compound  space group  method  remark  calculated E_g^SOC [eV]
TaV2Pt8  C2/m, monoclinic  r2SCAN meta-GGA  -  0.00
HfZr3Fe8  R3m  r2SCAN meta-GGA  -  0.00
SrInSn4  F-43m  r2SCAN meta-GGA  -  0.00
Sc2Rh3Sn  P-3m1  r2SCAN meta-GGA  -  0.00
Ac2Sc2Ge2C  I4/mmm, tetragonal  HSE06 hybrid DFT  -  0.00
IrAl3  P63/mmc, hexagonal  r2SCAN meta-GGA  -  0.00
Sr2Pt3CuGe4  P-4m2, tetragonal  r2SCAN meta-GGA  -  0.00
PdSn5As4  I4/mmm, tetragonal  r2SCAN meta-GGA  -  0.00
Sr4BiAsN  Cmcm  r2SCAN+rVV10  -  0.00
CrPd6Sn  P4/mmm, tetragonal  r2SCAN meta-GGA  -  0.00
BaZn2Bi2  Pnma, orthorhombic  HSE06 hybrid DFT  -  0.00
Fr3NaCd2F9  P-3m1, trigonal  r2SCAN meta-GGA  -  0.00
Hg2PaCl5  I4/mmm  r2SCAN+rVV10  -  0.00
Sr4Te3  R-3m, rhombohedral  HSE06 hybrid DFT  -  0.00
K6Hg2O  Fm-3m, cubic  r2SCAN meta-GGA  -  0.00
SmIr3B2  P6/mmm  r2SCAN meta-GGA  4f levels left out  0.00
ScMg2Au  Cmcm, orthorhombic  r2SCAN meta-GGA  -  0.00
YHfCu10  Pmmm, orthorhombic  r2SCAN meta-GGA  -  0.00
YbCdPb  P-62m, hexagonal  r2SCAN meta-GGA  -  0.00
Zr6TaZn5  Immm  r2SCAN meta-GGA  -  0.00
Ir2Sn3  P63/mmc, hexagonal  r2SCAN meta-GGA  -  0.00
Ag3Au4Ga  Immm, orthorhombic  r2SCAN meta-GGA  -  0.00
BiSc3N2  P63/mmc  r2SCAN meta-GGA  -  0.00
ZrTaCo2Ir2Zn2  P-4m2  r2SCAN meta-GGA  -  0.00
Ir2CoGa  P4/mmm, tetragonal  r2SCAN meta-GGA  -  0.00
Ti12GaSn3  Pmmm, orthorhombic  r2SCAN meta-GGA  -  0.00
BaGa2Sn6  P4/mmm  r2SCAN meta-GGA  -  0.00
Zr3Ni2IrZn3  P-62m, hexagonal  r2SCAN meta-GGA  -  0.00
Y2MgTe3  R-3c, rhombohedral  HSE06 hybrid DFT  -  0.00
HfCoCu  Cmcm, orthorhombic  r2SCAN meta-GGA  -  0.00
Ni2CuAuN  P4/mmm, tetragonal  r2SCAN meta-GGA  -  0.00
Cr2Pu3N6  I4/mmm, tetragonal  r2SCAN meta-GGA  -  0.00